Simulation summary

1. peroxide defect (q = +2) formed by hole self-trapping in amorphous In-Ga oxide with In:Ga = 3:1, residing within a few Å of oxygen at the upper edge of the valence band, initially bound to indium at 2.02, 2.05 and 2.10 Å, EF at the bottom of the conduction band, relative to the film without defects: r²SCAN (remark: a learned potential made the glass; not checked against measurements, and a related check on crystals missed; one site in one model) formation energy (charge +2) 2.49 eV
2. non-crystalline InGaZnO₄ formed by cooling at 3 kelvin per picosecond, In atom (bonded to 5 O; 3.90 Å from the defect) at an O vacancy holding one H (charge +1; as H on metal; the missing O was bonded to 1 In, 1 Ga and 1 Zn; nearest metals In at 1.7 Å, Ga at 2.1 Å, Zn at 2.2 Å, Zn at 2.8 Å and Ga at 3.0 Å): r²SCAN (remark: not checked against measurements; a learned potential made the glass; without the cell's charged background, about 0.2 eV higher per unit of positive charge; with the core hole its sign may differ) initial-state In 1s binding-energy shift (relative to its element's mean in the defect-free film) 0.03 eV, initial-state In 1s binding-energy shift (relative to the same atom without the defect) 0.08 eV
3. monocation [Ru(C₂H₄NO₂)(OH)(H₂O)₃]⁺ in water solution, octahedral, doublet, ligand bound by 1 amine N and 1 carboxyl O; ligand, in any protonation state: glycinate: B3LYP-D4/C-PCM with no outer waters O-H bond length of the most positive H 0.972 Å, zero-point energy 423.4 kJ/mol, coordination number of Ru 6
4. RhCl(PF₃)₂_ads + AlH₃_ads → Rh(PF₃)₂_ads + AlH₃Cl_ads over Rh(111): optB88-vdW//rev-vdW-DF2 (remark: this method puts whole depositions too far uphill) reaction energy (each species adsorbed separately) -0.64 eV
5. 4H-silicon carbide, complex of the H interstitial and the H interstitial (Hᵢ–Hᵢ), 4H polytype, charge -1, spin 1/2, about C1 symmetry, nucleus: Si with 4 C at 1.89 to 1.90 Å and 1 H at 1.90 Å, 1.9 Å from the atom with the most spin: HSE06 (remark: this charge is never the stable one; the isotropic part lacks core polarization) isotropic ²⁹Si hyperfine coupling a -43.1 MHz, axial ²⁹Si hyperfine coupling b (A∥ = a + 2b) 1.01 MHz
6. adsorbed titanium cluster of 2 atoms on clean GaAs(110), best structure found, including reacted configurations: r2SCAN+rVV10 (remark: it reacts with the surface, and a lower structure may well be missing) shortest Ti-Ti distance within the cluster 3.35 Å, shortest distance to a surface As atom 2.42 Å, net Bader charge on the cluster 2.70 e, net Hirshfeld spin moment on the cluster 1.4 μB, adhesion energy against the free cluster frozen in this shape (positive if bound) 7.27 eV
7. wurtzite-phase Zn₀.₆₇Mg₀.₃₃O in which sulfur occupies 4.17% of the anion positions, fully relaxed, single Zn₃₂Mg₁₆O₄₆S₂ SQS: r2SCAN+rVV10 (remark: the same calculation in HSE06 missed its lab check) computed band gap (counting any defect levels) 1.97 eV
8. gas-phase reaction ZrCl3(Me-amd) → ZrCl3 + Me-amd, Me-amd: N,N'-dimethylacetamidinato: ωB97M-V//PBE0-D3(BJ) (remark: not checked against measurements; unsure, as CCSD(T) disagrees) bond dissociation enthalpy at 298 K 456.3 kJ/mol, Gibbs energy of reaction at 298 K and 1 bar 406 kJ/mol, Gibbs energy of reaction at 500 K and 1 bar 370 kJ/mol, Gibbs energy of reaction at 700 K and 1 bar 334 kJ/mol
9. pristine W(110), MoCl5 adsorbed on a full inhibitor layer of benzotriazole (bound by benzotriazole → C6H5N3*; 2.0 per nm²), less one molecule per cell,, 1.48 nm² surface unit cell: r2SCAN+rVV10 (remark: not checked against measurements) molecular adsorption energy (negative if bound) -6.76 eV
10. CH₄* dissociation to CH₃* + H* over the hexagonal MoSi₂(101̄1) surface with Si termination: rev-vdW-DF2 (remark: this method missed its lab check) activation barrier from the adsorbed reactant 1.45 eV, energy of the transition state relative to the gas-phase reactant 1.29 eV
11. 4-layer stack of InSe in AbbA BccB AbbA BccB stacking, site letters run upward through the stack, cations lowercase and anions uppercase: rev-vdW-DF2 (remark: not checked against measurements) mean electrostatic potential at layer 2's atoms minus layer 1's (from the bottom) 10.3 mV, mean electrostatic potential at layer 3's atoms minus layer 2's (from the bottom) 12.5 mV, mean electrostatic potential at layer 4's atoms minus layer 3's (from the bottom) -30.6 mV
12. wurtzite GaN with 25% Sc on the cation sublattice, zero external stress, single Ga₃₆Sc₁₂N₄₈ SQS cell, lowest-lying free (unconstrained) switching path found, 48-f.u. cell: HSE06 on r2SCAN+rVV10 geometries computed band gap (at the transition state) 3.31 eV
13. zinc-blende AlP (F-43m), vacancy on Al's site, charge -3, no free-carrier scattering, 1e20 defects/cm³: r2SCAN + T-matrix and Boltzmann transport (remark: this method missed its lab check on dopants that give free carriers; the defect's scattering is probably a little low; the change in the bonds probably reaches beyond the atoms calculated; a lower structure may have been missed; this charge state may not be the stable one) mean phonon-defect scattering rate (1 THz) 0.36 ns⁻¹, mean phonon-defect scattering rate (1.5 THz) 1.9 ns⁻¹, mean phonon-defect scattering rate (2 THz) 6.8 ns⁻¹, mean phonon-defect scattering rate (3 THz) 52 ns⁻¹, mean phonon-defect scattering rate (4 THz) 120 ns⁻¹, mean phonon-defect scattering rate (6 THz) 110 ns⁻¹
14. amorphous SiO2 with 4.1 OH per nm², MoCl5 adsorbed on a full inhibitor layer of tris(dimethylamino)(methyl)silane (bound by SiMe(NMe2)3 + H* → SiC5H15N2* + C2H7N; 1.4 per nm²), 1.45 nm² cell: transition-state theory on r2SCAN+rVV10 (remark: not checked against measurements; one patch of a glass that a learned potential made; the adsorbed precursor is ionized, so this holds only at about one per cell; the slab has a lower form; with estimated vibrations) Arrhenius activation energy of molecular desorption (400 °C) 0.71 eV, log10 of the prefactor of molecular desorption in s⁻¹ (400 °C) 16.5, log10 of the rate constant of molecular desorption in s⁻¹ (250 °C) 9.7, log10 of the rate constant of molecular desorption in s⁻¹ (400 °C) 11.2, log10 of the rate constant of molecular desorption in s⁻¹ (550 °C) 12.2
15. gaseous SiMe(CF3), name: methyl(trifluoromethyl)silicon: ωB97M-V//ωB97X-D3(BJ) ground-state spin multiplicity 1
16. wurtzite Al₀.₇₅Sc₀.₂₅N:O with 6.25% anion-site substitution and 2.08% of cation sites vacant for charge compensation, (0001) film, equibiaxial strain +2%, one SQS realization, cell contents Al₃₅Sc₁₂N₄₅O₃: r²SCAN (remark: not checked against measurements) longitudinal sound speed along c at open circuit 8.98 km/s
17. O in place of one Al atom in the top plane of the Al-terminated Al3Ti(110) surface, O relaxes off the site: rev-vdW-DF2 (remark: this method missed its lab check on pure metals) substitution energy (O taken from gaseous H2O minus H2, Al returned to solid Al) -0.50 eV, segregation energy (from the like site 5.4 Å deep, negative if this site is favored) -1.86 eV
18. transfer of an acetylacetonate ligand from Ir(acac)(CO)₂* to the Ir(111) surface, leaving Ir(CO)₂*, acac: acetylacetonate: r2SCAN+rVV10//rev-vdW-DF2 (remark: the same calculation in rev-vdW-DF2 missed its lab check; a much lower path may exist; DFT didn't follow the whole path) activation barrier from the adsorbed reactant 1.17 eV, energy of the transition state relative to the gas-phase reactant -2.40 eV
19. In-Ga-Zn oxide (amorphous, 10:1:1 metal atomic ratio), In atom (bonded to 5 O; 3.59 Å from the defect) at an O vacancy (charge +2; the missing O was bonded to 2 In and 1 Ga; nearest metals In at 2.0 Å, In at 2.2 Å, Ga at 2.3 Å, In at 3.6 Å and Zn at 3.8 Å): HSE06 on r2SCAN geometries (remark: such values missed their lab check, which had only other elements; a learned potential made the glass; includes a lasting rearrangement of the glass) quadrupole coupling C_Q of ¹¹⁵In -126 MHz
20. the gas-phase reaction AlCl3 → AlCl2 + Cl: r2SCAN+rVV10//PBE0-D3(BJ) (remark: not checked against measurements) reaction enthalpy at 298 K 474.0 kJ/mol
21. ZrO₂ in the tetragonal P42/nmc structure with Ca replacing 6.25% of the cations, charge-balanced by vacancies on 3.12% of the O sites, Zr₃₀Ca₂O₆₂ SQS supercell, one configuration, matched to the polar phase's (001) plane at -2% biaxial strain, own lowest-energy orientation: r2SCAN+rVV10 mean Born effective charge of Ca 2.52 e, mean Born effective charge of Zr 5.41 e, mean Born effective charge of O -2.70 e
22. amorphous In-Zn-O with In:Zn = 1:1, Zn atom (bonded to 4 O; 3.94 Å from the defect) at an O vacancy (charge 0; the missing O was bonded to 2 In and 1 Zn; nearest metals In at 1.7 Å, Zn at 2.0 Å, In at 2.2 Å, In at 3.1 Å and Zn at 3.8 Å): r²SCAN (remark: such values missed their lab check; a learned potential made the glass) quadrupole coupling C_Q of ⁶⁷Zn 27.9 MHz, field-gradient asymmetry η 0.43
23. CaZn₂ (P6₃/mmc), cell and coordinates from the r²SCAN meta-GGA: PBEsol + Boltzmann transport with a constant relaxation time (remark: the same calculation in r2SCAN missed its lab check on Hall coefficients for a constant mean free path) ordinary weak-field Hall coefficient at 295 K (negative if electron-like) (field along a) 1.81 ×10⁻¹⁰ m³/C, ordinary weak-field Hall coefficient at 295 K (negative if electron-like) (field along c) 1.83 ×10⁻¹⁰ m³/C, ordinary weak-field Hall coefficient at 295 K (negative if electron-like) (averaged over directions) 1.82 ×10⁻¹⁰ m³/C
24. alpha-aluminium oxide (R3̄c), Al-vacancy-assisted migration of Al-site Be, path: the lowest for long-range travel within one plane, charge -4: r²SCAN (remark: the pair may not be bound; a rival form or path lies close; not checked against measurements) lowest principal value of the saddle's elastic dipole less the ground state's orientation average (positive if it expands the crystal) -1.9 eV, middle principal value of the saddle's elastic dipole less the ground state's orientation average (positive if it expands the crystal) 8.1 eV, highest principal value of the saddle's elastic dipole less the ground state's orientation average (positive if it expands the crystal) 19.8 eV
25. reaction CO* → C* + O* on Al-terminated θ-CuAl2(001) precovered with 10.9 O per nm², 1.46 nm² surface supercell: optB88-vdW//rev-vdW-DF2 (remark: the same calculation in rev-vdW-DF2 missed its lab check on clean surfaces' barriers; the surface itself rearranges; the layer rearranges into a higher form than its reference, and a lower one may exist; an adsorbed state may be short-lived; the layer has a lower arrangement that the search missed; the saddle has no imaginary mode on a rigid slab; may include a further rebuilding of the surface; the saddle is mainly another motion than the bond's breaking) activation barrier from the adsorbed reactant 0.69 eV
26. isolated neutral Ti–Xe diatomic system, lowest electronic state found, relative to the separated-atom limit: scalar-relativistic ωB97M-V (remark: not checked against measurements) interaction energy (0.6 Å apart) 1087.9 eV, interaction energy (0.7 Å apart) 646.4 eV, interaction energy (0.8 Å apart) 413.2 eV, interaction energy (0.9 Å apart) 276.7 eV, interaction energy (1 Å apart) 188.2 eV, interaction energy (1.1 Å apart) 127.4 eV
27. In-Ga-Zn oxide (amorphous, 2:2:1 metal atomic ratio), O atom (bonded to 1 In and 2 Ga; 3.84 Å from the defect) at interstitial H (charge -1; as H on metal; nearest metals In at 1.8 Å, In at 2.0 Å, Ga at 2.8 Å, In at 3.1 Å and Zn at 3.2 Å): LAK on r2SCAN geometries (remark: such values missed their lab check; a learned potential made the glass; usually not the lowest form at this charge) quadrupole coupling C_Q of ¹⁷O 4.64 MHz
28. SiF₄/rutile SnO₂(110), hydroxylated (terminal OH: 4.7 nm⁻², bridging OH: 4.7 nm⁻²), molecular adsorption, coverage 0.78 nm⁻²: r2SCAN+rVV10 shortest bond from adsorbate Si to surface O 1.85 Å, shortest hydrogen bond (O-H···F, from the surface's H to the acceptor) 1.71 Å, largest change in Si-F bond length on adsorption 0.073 Å
29. a-Si₃N₄ surface bearing 4.3 NH₂ groups and 4.3 NH groups per nm², reaction CF3C2H4SH → C3H4F3S* + H* (by S-H scission, opening one of the surface's Si-N bonds), 1.16 nm² surface unit cell: ωB97M-V//r2SCAN+rVV10 (remark: r2SCAN+rVV10 missed its lab check on barriers; its edge-sharing tetrahedra may be unusually reactive; one patch of a glass that a learned potential made; the slab has a lower form) activation barrier (from the adsorbed state) 0.82 eV, transition-state energy (relative to the separated reactants) 0.05 eV
30. ML BN atop polar ML CuInP₂Se₆, BN(√7×√7)/polar layer(1×1), interlayer twist 19°, polar layer strained to commensurability, its Cu side at the interface, its dipole toward the interface: rev-vdW-DF2 (remark: not checked against measurements) valence band offset (BN's edge minus the polar layer's) -0.382 eV, valence band edge of BN relative to the vacuum below the polar layer -6.497 eV
31. In-Ga-Zn oxide (amorphous, 4:2:3 metal atomic ratio), O atom (of those within 4 Å) whose 1s level changes most at an O vacancy (charge 0): r2SCAN with a full core hole (remark: such values missed their lab check; a learned potential made the glass; some sites may ionize in a larger cell; some sites include a lasting rearrangement of the glass) centroid of the O K-edge absorption (over 528 to 548 eV, with 1 eV broadening, calibrated to ZnO's measured peak, highest of 15 sites) 538.97 eV, scatter (1σ) of the centroid of the O K-edge absorption (over 15 sites) 0.24 eV, shift of the onset of the O K-edge absorption (relative to the same atom without the defect, mean over 15 sites) -0.31 eV, shift of the onset of the O K-edge absorption (relative to the same atom without the defect, lowest of 15 sites) -0.93 eV, shift of the onset of the O K-edge absorption (relative to the same atom without the defect, highest of 15 sites) 0.20 eV, scatter (1σ) of the shift of the onset of the O K-edge absorption (over 15 sites) 0.26 eV
32. isolated neutral Cl–Fe diatomic system, lowest electronic state found, relative to the separated-atom limit: scalar-relativistic MP2 (remark: not checked against measurements) interaction energy (0.5 Å apart) 861.8 eV, interaction energy (0.6 Å apart) 499.4 eV, interaction energy (0.7 Å apart) 282.0 eV, interaction energy (0.8 Å apart) 158.1 eV, interaction energy (0.9 Å apart) 92.70 eV, interaction energy (1 Å apart) 57.72 eV